Task: estimate the harmonic transition-state theory on optB88-vdW//rev-vdW-DF2 result for C54-TiSi2(111), Si-terminated: cyclo[CH2CH2CH2CH2CH]* → cyclo[CH2CH2CH2CHCH]* + H* (remark: the same calculation in rev-vdW-DF2 missed its lab check on barriers).
Answer: log10 of the forward rate constant in s⁻¹ (200 °C) 1.7, log10 of the forward rate constant in s⁻¹ (300 °C) 3.7, log10 of the forward rate constant in s⁻¹ (400 °C) 5.1 and log10 of the backward rate constant in s⁻¹ (300 °C, per site at unit coverages) 6.8

Q: What does harmonic transition-state theory on RPBE//rev-vdW-DF2 give for the reaction Zn(acac)* → Zn* + acac* on Cu(111) (acac: acetylacetonate)?
A: The log10 of the forward rate constant in s⁻¹ (200 °C) is -2.0, the log10 of the forward rate constant in s⁻¹ (300 °C) is 0.6, the log10 of the forward rate constant in s⁻¹ (400 °C) is 2.5 and the log10 of the backward rate constant in s⁻¹ (300 °C, per site at unit coverages) is 11.9.

Q: What does harmonic transition-state theory on RPBE//rev-vdW-DF2 give for SiHCl2* → SiCl2* + H* on the Si-terminated Mo3Si(110) surface?
A: The log10 of the forward rate constant in s⁻¹ (200 °C) is 7.7, the log10 of the forward rate constant in s⁻¹ (300 °C) is 8.7, the log10 of the forward rate constant in s⁻¹ (400 °C) is 9.3 and the log10 of the backward rate constant in s⁻¹ (300 °C, per site at unit coverages) is 11.8.

Q: What does harmonic transition-state theory on optB88-vdW//rev-vdW-DF2 give for the surface reaction Mo(NH)F(ads) → MoNF(ads) + H(ads) on the Mo/N-terminated (001) plane of β-Mo2N (remark: the same calculation in rev-vdW-DF2 missed its lab check on barriers)?
A: The log10 of the forward rate constant in s⁻¹ (200 °C) is 1.5, the log10 of the forward rate constant in s⁻¹ (300 °C) is 3.6, the log10 of the forward rate constant in s⁻¹ (400 °C) is 5.0 and the log10 of the backward rate constant in s⁻¹ (300 °C, per site at unit coverages) is 3.7.

Task: estimate the harmonic transition-state theory on optB88-vdW//rev-vdW-DF2 result for CCHCHC(O)CHC(ads) → CHCHC(ads) + CCHCO(ads) on Ru(10-15) (remark: the same calculation in rev-vdW-DF2 missed its lab check on barriers).
Answer: log10 of the forward rate constant in s⁻¹ (200 °C) 8.0, log10 of the forward rate constant in s⁻¹ (300 °C) 9.0, log10 of the forward rate constant in s⁻¹ (400 °C) 9.8 and log10 of the backward rate constant in s⁻¹ (300 °C, per site at unit coverages) 4.9

Task: estimate the harmonic transition-state theory on optB88-vdW//rev-vdW-DF2 result for the reaction SiCH3* + H* → CH4* + Si* on Si-terminated PtSi(011) (axes b < a < c) (remark: the same calculation in rev-vdW-DF2 missed its lab check on barriers).
Answer: log10 of the forward rate constant in s⁻¹ (200 °C, per site at unit coverages) -8.6, log10 of the forward rate constant in s⁻¹ (300 °C, per site at unit coverages) -4.9, log10 of the forward rate constant in s⁻¹ (400 °C, per site at unit coverages) -2.3 and log10 of the backward rate constant in s⁻¹ (300 °C, per site at unit coverages) -0.7

Task: estimate the harmonic transition-state theory on r2SCAN+rVV10//rev-vdW-DF2 result for CH3C(CH)O(ads) → CH3CO(ads) + CH(ads) on Ir(211) (remark: the same calculation in rev-vdW-DF2 missed its lab check on barriers).
Answer: log10 of the forward rate constant in s⁻¹ (200 °C) 2.0, log10 of the forward rate constant in s⁻¹ (300 °C) 3.9, log10 of the forward rate constant in s⁻¹ (400 °C) 5.2 and log10 of the backward rate constant in s⁻¹ (300 °C, per site at unit coverages) -2.1

Task: estimate the harmonic transition-state theory on RPBE//rev-vdW-DF2 result for the reaction TiCp(NH)Cl* → TiCpCl* + NH* on N/Ti-terminated TiN(100).
Answer: log10 of the forward rate constant in s⁻¹ (200 °C) -12.9, log10 of the forward rate constant in s⁻¹ (300 °C) -8.4, log10 of the forward rate constant in s⁻¹ (400 °C) -5.2 and log10 of the backward rate constant in s⁻¹ (300 °C, per site at unit coverages) 5.2